DFT results

| Crystal | System | Theory | Remark | Result |
|---|---|---|---|---|
| ceria (CeO2) | Mo_Ce center | DD-RSH-CAM | a further charge may be stable | most positive stable charge state 2 e; lowest stable charge state 0.00 e |
| an isolated pair of neutral Na and Te atoms | lowest electronic state found, positive if the Te end is positive | scalar-relativistic r2SCAN | - | electric dipole moment at an internuclear distance of 1.3 Å -2.84 D; electric dipole moment at an internuclear distance of 1.4 Å -3.38 D; electric dipole moment at an internuclear distance of 1.5 Å -3.99 D; electric dipole moment at an internuclear distance of 1.6 Å -4.62 D; electric dipole moment at an internuclear distance of 1.8 Å -5.57 D; electric dipole moment at an internuclear distance of 2 Å -6.22 D |
| CH3CH(CH2)CH3/γ-TiAl(110) (Al-terminated) | supercell area of 1.37 nm² | rev-vdW-DF2 | not checked against measurements | average formation energy per adsorbate at a coverage of 0.7 nm⁻², relative to gas-phase CH4 and H2 2.40 eV |
| α-MoO3(010)-supported Rh_6 cluster (bare support) | unreacted with the surface | DFT-PBEsol | the same calculation in r2SCAN+rVV10 missed its lab check; an atom lies within the surface | energy of the heaped or upright form less the flat-lying form 0.07 eV |